When the point defect Zn_{Sb} (site 1 of 3) in BiSb₃Se₃Te₃ in Cm (1 in every 9 substituted) is calculated with PBE+D3(BJ), the substitution energy E_sub is 0.30 eV.

We ran r2SCAN meta-GGA on the point defect C_{N} (site 5 of 8) in Si₅GeN₈ in Pm (1 in every 16 substituted) and found that its substitution energy E_sub is 3.57 eV.

We ran PET-OMat-S+D3(BJ) (machine-learned potential) on the point defect As_{Se} (next to 3 Mo) in WMo₂S₃Se₃ in Cm (1 in every 9 substituted) and found that its substitution energy E_sub is 1.01 eV.

When Sb substituting for W in WMoSe4 in P-6m2 (1 in 4) is calculated with DFT (PBE) (remark: doubtful: it includes the strain energy of another functional's geometry), the substitution energy E_sub is 4.32 eV.

When the point defect Co_{Ga} in InGaNSb in R3m (1 in every 7 substituted) is calculated with MACE-MPA-0 (machine-learned potential), the substitution energy E_sub is 0.35 eV.

We ran PBE+D3 on In substituting for Si in beta-Si3N4 in P63/m (1 in 12) (remark: doubtful: it includes the strain energy of another functional's geometry) and found that its substitution energy E_sub is 5.75 eV.

When Pb substituting for Ag in AgSbTe2 in R-3m (1 in 7) is calculated with r2SCAN meta-GGA, the substitution energy E_sub is -0.20 eV.

When the point defect Cd_{Zn} in NiZnAl₄ in I422 (1 in every 4 substituted) is calculated with r2SCAN+SOC (remark: doubtful: it includes the strain energy of another functional's geometry), the substitution energy E_sub is 1.46 eV.